indium gallium oxide (amorphous, 1 In per 2 Ga), O atom (bonded to 3 Ga; 3.52 Å from the defect) at an O vacancy holding two H (charge +2; as one H on metal and a hydroxyl; the missing O was bonded to 3 Ga; nearest metals Ga at 2.0 Å, Ga at 2.1 Å, Ga at 2.3 Å, Ga at 2.8 Å and Ga at 3.1 Å) / r2SCAN meta-GGA (remark: such values missed their lab check; a learned potential made the glass) / oxygen-17 quadrupolar coupling C_Q 6.38 MHz / asymmetry parameter of the nuclear quadrupole interaction 0.33